| Formula | Symmetry | Method | ΔHf [eV per atom] |
|---|---|---|---|
| calcium yttrium gallium nitride (CaY2GaN) | P4/mmm | r2SCAN | -1.05 |